Simulation summary

Calculations on an O atom (bonded to 1 In and 2 Ga at 1.85 to 2.04 Å) in amorphous InGaZnO4 of low density (4.75 g/cm³) (defect-free, quenched sample 3) with DFT (r2SCAN) (remark: such values missed their lab check; a learned potential made the glass) yield a ¹⁷O quadrupolar coupling constant C_Q of 5.45 MHz and an electric-field-gradient (EFG) asymmetry η of 0.39. With rev-vdW-DF2, we obtain for the decomposition of adsorbed SiH₂N(C(CH₃)(NCH₃))(CH₃) to adsorbed SiHN(C(CH₃)(NCH₃))(CH₃) and adsorbed H over Ir(111) (remark: the saddle is mainly another motion than the bond's breaking) a TS Si···H distance (bond cleavage) of 1.53 Å, a ν‡ (magnitude of the imaginary frequency, fixed slab) of 119 1/cm, a total net Bader charge of the adsorbed species in the TS geometry of 0.27 e and a ΔZPE‡ (forward) of -0.04 eV. Calculations on aluminum at the zirconium position in baddeleyite (zirconium oxide) (net spin 2 μB at charge +1 and 1 μB at charge 0) with hybrid DFT (HSE06) (remark: the same atoms are lower as another defect; the host also self-traps holes; such energies were too low in their lab check) yield a vertical excitation energy from the VBM to the defect level, initial charge state +1 of 1.75 eV. Calculations on interstitial H near the a-HfO₂/a-Al₂O₃ interface (4.5 Å into the amorphous HfO2 from interface 2, bonded to 1 O at charge +1, bonded to 2 Hf at charge -1) with hybrid DFT (HSE06) (remark: one site in one model; not converged with the cell's size; this method missed its lab check) yield a defect level (+1/-1) above EV of a-HfO₂ of 3.44 eV, an energy from the +1/-1 transition level up to the amorphous HfO₂ CBM of 2.11 eV, a defect level (+1/-1) above EV of a-Al₂O₃ of 3.18 eV and an energy from the +1/-1 transition level up to the amorphous Al₂O₃ CBM of 2.26 eV. With scalar-relativistic r²SCAN, we obtain for the N–Kr pair (neutral atoms, isolated) (lowest electronic state found) a highest occupied one-electron energy level at an internuclear separation of 1.5 Å of -4.47 eV, a highest occupied one-electron energy level at an internuclear separation of 1.6 Å of -4.53 eV, a highest occupied one-electron energy level at an internuclear separation of 1.8 Å of -4.68 eV, a highest occupied one-electron energy level at an internuclear separation of 2 Å of -5.19 eV, a highest occupied one-electron energy level at an internuclear separation of 2.2 Å of -6.30 eV and a highest occupied one-electron energy level at an internuclear separation of 2.4 Å of -7.15 eV. With B2GP-PLYP-D3(BJ)//ωB97X-D3(BJ), we obtain for the gas-phase dissociative ionization e⁻ + ZrCl3(OiPr) → ZrCl2(OiPr)⁺ + Cl + 2 e⁻ (remark: not checked against measurements) a thermochemical threshold Eth(0 K) of 11.99 eV. With rev-vdW-DF2, we obtain for the reaction TiI4* + Si* → TiI3* + SiI* on Si-terminated TiSi(210) (axes b < c < a) a TS Ti···I distance (bond cleavage) of 3.24 Å, a TS I···Si distance (bond formation) of 3.19 Å, a ν‡ (magnitude of the imaginary frequency, fixed slab) of 49 1/cm, a total net Bader charge of the adsorbed species in the TS geometry of -0.96 e and a ΔZPE‡ (forward) of 0.00 eV. Calculations on individual Sn atom on free-standing graphene with a pore-6 defect (six atoms of one ring removed), its 6 edge atoms each decorated with a single F with rev-vdW-DF2 on r²SCAN+rVV10 geometries (remark: the same calculation in r2SCAN+rVV10 missed its lab check; the highest hop lies on one face, not in the crossing) yield a transition-state energy relative to the isolated atom, for passage through the sheet of -0.05 eV and a transition-state energy for passing through the sheet, relative to an adatom on the pristine sheet of 0.42 eV. With DFT (r2SCAN), we obtain for interstitial N next to interstitial O in diamond cubic Si (Fd-3m) (charge +1, Cs symmetry, local vibrational mode: the 6th highest of 6) an angular deviation from ⟨111⟩ of the motion of the oxygen atom in the defect of 13 °. With rev-vdW-DF2//r²SCAN+rVV10, we obtain for tricarbonyl(trimethylenemethane)ruthenium adsorbed on a full inhibitor layer of aniline (bound by aniline → C6H6N* + H*; 2.7 per nm²), less one molecule per cell, on bare NiSi(010) surface, indexed in Pnma with b as the shortest axis (1.13 nm² cell) (remark: not checked against measurements; the slab has a lower form) an E_ads of the molecule (negative = bound) of -0.78 eV. With DFT (r2SCAN), we obtain for TiN (titanium(III) nitride) (#225) (under a constant hydrostatic tension of 2 GPa, in tension along [100], other stresses relaxed, stress and strain counted from the hydrostatic state) (remark: not checked against measurements; in r2SCAN an instability sets in before the peak) an ideal tensile strength (first maximum of the true stress) of 32.5 GPa and an engineering strain at the peak of the tensile stress–strain curve of 15 %. With r²SCAN+rVV10, we obtain for a wurtzite Al₀.₆₇Sc₀.₃₃N(0001) film sandwiched between Zr-terminated ZrN(111) electrodes under short-circuit conditions (8 cation planes thick, ordered alloy with zigzag chains of the rarer cation, rock-salt ZrN strained to fit the film, abrupt single-domain model, at the interface that the polarization points away from) (remark: not checked against measurements) a number of contacts from film N to electrode Zr, normalized by interface area of 10.9 per nm², a shortest N(film)–Zr(electrode) distance of 2.12 Å, a mean contact distance d(N_film–Zr_electrode) of 2.17 Å, a number of contacts from film Sc to electrode Zr, normalized by interface area of 10.9 per nm², a shortest Sc(film)–Zr(electrode) distance of 3.23 Å and a mean contact distance d(Sc_film–Zr_electrode) of 3.24 Å. With PW6B95-D3(BJ)//ωB97X-D3(BJ), we obtain for the gas-phase ligand exchange Pt(acac)2 + SiH2Cl2 → Pt(acac)Cl + SiH2ClOC(CH3)(CHC(CH3)(O)) (acac: acetylacetonate) (remark: not checked against measurements) a 298 K enthalpy of the transition structure for elementary step 2 of 2 on the singlet PES relative to infinitely separated reactants of 77.9 kJ/mol. With DFT (r2SCAN), we obtain for a Ga atom (bonded to 5 O; 3.76 Å from the defect) at interstitial H (charge +1; as a hydroxyl; nearest metals Ga at 2.4 Å, In at 2.6 Å, In at 2.6 Å, In at 2.9 Å and In at 3.2 Å) in amorphous In-Ga oxide (In:Ga = 1:1) (remark: not checked against measurements; a learned potential made the glass; without the cell's charged background, about 0.2 eV higher per unit of positive charge; with the core hole its sign may differ) an initial-state gallium 1s core-electron binding energy minus its mean value in the film without defects of 0.39 eV and a ΔEB(Ga 1s, initial state) with respect to the same site in the defect-free cell of -0.01 eV. Calculations on the gas-phase dissociation GaF3(SMe2) → GaF3 + Me2S with B2GP-PLYP-D3(BJ)//ωB97X-D3(BJ) (remark: not checked against measurements) yield a bond dissociation energy at 0 K of 1.38 eV. With transition-state theory on RPBE//r²SCAN+rVV10, we obtain for the reaction SiH4(g) → SiH3* + H* (dissociative adsorption) at neighbouring atoms of two dimers in one row (bare Ge and bare Ge) on unpassivated, adsorbate-free Ge(001) surface, 2×1 (2.56 nm² cell) (remark: r2SCAN+rVV10 missed its lab check on barriers; a lower path may exist) a common logarithm of the barrier-crossing frequency per free site, in s⁻¹, from the gas at 1 Torr and 300 °C of -3.4, a common logarithm of the barrier-crossing frequency per free site, in s⁻¹, from the gas at 1 Torr and 400 °C of -2.5 and a common logarithm of the barrier-crossing frequency per free site, in s⁻¹, from the gas at 1 Torr and 500 °C of -1.7.